Simulation summary

## Zn-Si co-doped wurtzite AlN with 12.5% Zn and 12.5% Si on the cation sites, fully relaxed, single Al36Zn6Si6N48 SQS, single domain
DFT-HSE06 results
remark: not checked against measurements
elastic constant C11: 388 GPa
elastic constant C12: 137 GPa
elastic constant C13: 108 GPa
elastic constant C33: 378 GPa
elastic constant C44: 113 GPa

## H-terminated Si(001)-(2×1) except at the reaction site, reaction SiHCl3(g) → SiHCl2* + Cl* (dissociative adsorption; SiHCl2 goes to the P atom and Cl to the Si atom) at the two atoms of one dimer (bare Si and bare P), 2.36 nm² slab cell
r2SCAN+rVV10 results
length of the new Si-P bond in the product: 2.24 Å
length of the new Cl-Si bond in the product: 2.09 Å

## amorphous In-Ga-Zn oxide (In:Ga:Zn = 1:2:1), metal atom (of those within 4 Å) whose 1s level changes most at an O vacancy (charge +2)
r2SCAN ΔSCF results
remark: not checked against measurements; a learned potential made the glass; some sites include a lasting rearrangement of the glass
scatter (1σ) of the core-level Ga 2p binding-energy shift (over 7 sites where that is Ga): 0.32 eV
scatter (1σ) of the core-level In 3d binding-energy shift (over 4 sites where that is In): 0.41 eV
scatter (1σ) of the core-level Zn 2p binding-energy shift (over 5 sites where that is Zn): 0.45 eV

## electron-induced heterolytic cleavage SnF(OH)2 → Sn(OH)2⁺ + F⁻ in the gas phase
B2GP-PLYP-D3(BJ)//ωB97X-D3(BJ) results
remark: not checked against measurements
thermochemical threshold energy at 0 K: 8.93 eV

## gaseous SiF2Cl2, name: dichlorodifluorosilane
B2GP-PLYP-D3(BJ)//ωB97X-D3(BJ) results
vertical ionization energy: 12.49 eV
adiabatic ionization energy: 11.93 eV
adiabatic electron affinity: 0.44 eV

## CHNH2* → CHNH* + H* on the Si-terminated tetragonal MoSi2(112) surface
rev-vdW-DF2 results
N-H distance in the transition state (breaking bond): 1.50 Å
magnitude of the transition state's imaginary frequency (rigid slab): 1166 cm-1
net Bader charge on the adsorbate in the transition state: -1.54 e
zero-point correction to the forward barrier: -0.18 eV

## pre-reaction complex of the gas-phase reaction HfI4 + Si(NH2)4 → Hf(NH2)I3 + SiI(NH2)3, singlet; second reactant: a molecular model of an amino group; surface modeled: silicon nitride
ωB97X-D3(BJ) results
Hf-I distance (bond that the reaction breaks): 2.78 Å
Hf-I Mayer bond order (bond that the reaction breaks): 0.99
Si-N distance (bond that the reaction breaks): 1.78 Å
Si-N Mayer bond order (bond that the reaction breaks): 0.97
Hf-N distance (bond that the reaction forms): 2.36 Å
Hf-N Mayer bond order (bond that the reaction forms): 0.46

## atomic O adsorbed on hydroxylated MgO(111), with 13.1 bridging OH per nm², adsorbate surface density 1.09 × 10¹⁸ m⁻²
ωB97M-V//r2SCAN+rVV10 results
remark: not checked against measurements; at best metastable, as a reacted form is lower in r2SCAN+rVV10
adsorption energy (negative if bound): -0.83 eV
adsorption energy (against half a free O2 molecule): 1.84 eV

## clean TiN(100), ethanol adsorbed, 1.16 nm² supercell, gas pressure 10 Pa
transition-state theory on r2SCAN+rVV10 results
remark: not checked against measurements
log10 of the equilibrium fractional coverage by the intact molecule, ignoring reactions (250 °C): -4.5

## sulfur outdiffusion at the rhodium (111) surface, 1.8 S atoms/nm², from the most stable subsurface site within 2.15 Å of the surface to the most stable surface site
rev-vdW-DF2 + harmonic transition-state theory results
remark: not checked against measurements; a host atom moved far off its site; the saddle leads to a state with a displaced host atom
log10 of the rate constant in s⁻¹ (200 °C): 10.9
log10 of the rate constant in s⁻¹ (300 °C): 11.3
log10 of the rate constant in s⁻¹ (400 °C): 11.5

## polar orthorhombic (Pca21) HfO2 with La on 12.5% of the cation sites and Nb on 12.5% of the cation sites, stress-free, one quasi-random Hf24La4Nb4O64 cell, lowest unconstrained path found for polarization reversal in 32 formula units
DFT-PBEsol results
remark: not checked against measurements
switching barrier: 5.1 meV per formula unit

## gaseous Si(O)H(OH), name: hydrido(hydroxo)oxosilicon
ωB97M-V without VV10//ωB97X-D3(BJ) results
dipole moment: 3.14 D

## S_O in free-standing monolayer SnO
rev-vdW-DF2 results
remark: a lower bound, as the guest's own compounds aren't counted; not checked against measurements
formation energy when neutral (Sn-rich, with S from α-S): -0.16 eV
formation energy when neutral (O-rich, with S from α-S): 2.46 eV

## reaction Si(CH3)2(N(C(CH3)(NCH(CH3)2))(CH(CH3)2))* → Si(CH3)(N(C(CH3)(NCH(CH3)2))(CH(CH3)2))* + CH3* on Cu(111)
optB88-vdW//rev-vdW-DF2 results
remark: not checked against measurements
reaction energy (each species adsorbed separately): 0.91 eV

## substrate-free ZrO2 film with a thickness of 2 cation layers, cut parallel to the (100) plane of the polar Pca21 crystal, polar c axis, coverage of 2 H2O per 26 Å² on each face
one-shot HSE06 on r2SCAN+rVV10 orbitals and geometries results
remark: not checked against measurements; sensitive to the arrangement of H; the k-mesh can miss a band edge
electron affinity (from the bulk band edge, mean of both faces): 1.28 eV

## amorphous InGaZnO4 of low density (5.53 g/cm³), In atom (neighbours O at 2.07, 2.11, 2.12, 2.18 and 2.24 Å; H at 2.43 Å; nearest metal Zn at 3.05 Å; 2.43 Å from the defect) at interstitial H (charge 0; as H on metal; nearest metals Zn at 1.8 Å, In at 2.4 Å, Zn at 2.5 Å, In at 2.9 Å and Ga at 3.2 Å)
HSE06 on r2SCAN geometries results
remark: a learned potential made the glass; this form is never the stable one in HSE06
net s spin on the atom (in its PAW sphere): -0.004 electrons
net p spin on the atom (in its PAW sphere): -0.003 electrons
net d spin on the atom (in its PAW sphere): 0.002 electrons